DFT results

[r2SCAN+rVV10] Ti on free-standing pristine 1L 1H-MoS₂ under +2% biaxial strain (tensile) (remark: not checked against measurements; assumes that the spin changes freely): cross-layer diffusion barrier starting at the landing site = 1.20 eV
[r2SCAN+rVV10] one Cr atom on free-standing graphene with a trivacancy (remark: not checked against measurements; the atom falls into the opening, which then holds it; leaving the opening costs more): cross-layer diffusion barrier starting at the landing site = 0.00 eV
[RPBE on r2SCAN+rVV10 geometries] lone W atom on free-standing graphene with a triangular tetravacancy (central C and its three neighbours missing) singly H-terminated at its 6 rim sites (remark: not checked against measurements; a trap on the path costs more to leave; leaving the opening costs more): cross-layer diffusion barrier starting at the landing site = 0.67 eV
[r2SCAN+rVV10] one Mo atom adsorbed on suspended graphene with an SW(55-77) defect (remark: not checked against measurements; assumes that the spin changes freely): cross-layer diffusion barrier starting at the landing site = 2.98 eV
[rev-vdW-DF2 on r2SCAN+rVV10 geometries] W on free-standing pristine 1L h-BN under +2% biaxial strain (tensile) (remark: not checked against measurements; the top is a crossing of two electronic states; assumes that the spin changes freely): cross-layer diffusion barrier starting at the landing site = 3.51 eV
[rev-vdW-DF2 on r2SCAN+rVV10 geometries] one Y atom on defect-free freestanding single-layer 1H-MoTe₂ (remark: not checked against measurements; a trap on the path costs more to leave; assumes that the spin changes freely): cross-layer diffusion barrier starting at the landing site = 1.07 eV
[HSE06+rVV10 on r2SCAN+rVV10 geometries] one Hf atom on free-standing graphene with a divacancy rebuilt as three pentagons and three heptagons (remark: not checked against measurements; assumes that the spin changes freely): cross-layer diffusion barrier starting at the landing site = 3.84 eV
[HSE06+rVV10 on r2SCAN+rVV10 geometries] one Ir adatom on free-standing monolayer 1T-PtSe₂ with one Pt vacancy (remark: not checked against measurements; a trap on the path costs more to leave; from below, a trap on the path costs more to leave; the highest hop lies on one face, not in the crossing; leaving the opening costs more): out-of-plane diffusion barrier across the sheet from the top side, from the landing site = 0.22 eV, energy barrier for penetration through the sheet from below, measured from the landing site = 2.12 eV
[RPBE on r2SCAN+rVV10 geometries] one Sc atom on a free-standing graphene membrane with a H-terminated nanopore made by removing one six-membered ring, with 6 rim atoms bearing one H each (remark: not checked against measurements): cross-layer diffusion barrier starting at the landing site = 1.01 eV
[HSE06+rVV10 on r2SCAN+rVV10 geometries] single Rh atom on freestanding monolayer 1H-WS₂ with an O_S substitutional defect in the upper face (remark: not checked against measurements): out-of-plane diffusion barrier across the sheet from the top side, from the landing site = 4.40 eV, energy barrier for penetration through the sheet from below, measured from the landing site = 4.70 eV
[rev-vdW-DF2 on r2SCAN+rVV10 geometries] one Cr atom on suspended single-layer 1H-MoTe₂ containing one Mo vacancy (remark: not checked against measurements; a trap on the path costs more to leave; leaving the opening costs more): cross-layer diffusion barrier starting at the landing site = 0.11 eV
[HSE06+rVV10 on r2SCAN+rVV10 geometries] one Ni atom on suspended single-layer 1H-MoSe₂ with a vacancy cluster of one Mo plus three nearest-neighbour Se atoms, cut from the top face (remark: not checked against measurements; the top is a crossing of two electronic states; assumes that the spin changes freely; leaving the opening costs more): out-of-plane diffusion barrier across the sheet from the top side, from the landing site = 0.02 eV, energy barrier for penetration through the sheet from below, measured from the landing site = 0.08 eV
[RPBE on r2SCAN+rVV10 geometries] one Cr atom adsorbed on 4% biaxially tensile-strained free-standing monolayer h-BN with a single B vacancy (remark: not checked against measurements; leaving the opening costs more): cross-layer diffusion barrier starting at the landing site = 0.73 eV
[rev-vdW-DF2 on r2SCAN+rVV10 geometries] free-standing h-BN monolayer with one B vacancy, the 3 atoms bordering it swapped for O, plus one Hf adatom (remark: not checked against measurements): cross-layer diffusion barrier starting at the landing site = 2.10 eV
[rev-vdW-DF2 on r2SCAN+rVV10 geometries] one Ag atom on a freestanding ML h-BN membrane with a tetra-vacancy (N site and its three nearest-neighbour sites empty) (remark: not checked against measurements; leaving the opening costs more): cross-layer diffusion barrier starting at the landing site = 0.03 eV
[HSE06+rVV10 on r2SCAN+rVV10 geometries] one Rh atom on free-standing monolayer 1H-MoS2 with one S vacancy in the upper face, at 6% biaxial tension (remark: not checked against measurements; leaving the opening costs more): out-of-plane diffusion barrier across the sheet from the top side, from the landing site = 0.91 eV, energy barrier for penetration through the sheet from below, measured from the landing site = 0.92 eV